- one Cl2 molecule on free-standing graphene with a six-atom hole (one ring) whose 6 rim atoms are replaced by N, in its physisorption well: r2SCAN+rVV10 largest sheet-atom displacement 0.04 angstrom, total magnetization 0.00 Bohr magnetons
- one HF molecule on free-standing monolayer h-BN with a divacancy, at the bottom of the physisorption potential well: r2SCAN+rVV10 (remark: the molecule can also react with the sheet) largest sheet-atom displacement 0.11 angstrom, total magnetization 0.00 Bohr magnetons
- one He atom on free-standing monolayer h-BN with a four-atom hole (one N and its three neighbours) whose 6 rim atoms each carry one H, at the transition state for permeation: r2SCAN+rVV10 largest sheet-atom displacement 0.07 angstrom, host-sheet strain energy E_strain 0.01 eV, total magnetization 0.00 Bohr magnetons